Simulation summary

formula, case, theory, net magnetization [μB/atom]
Rh5CoAl4, "(110)-oriented film, about 8 Å thick, with Ga for the outermost Al", DFT-r2SCAN, 0.3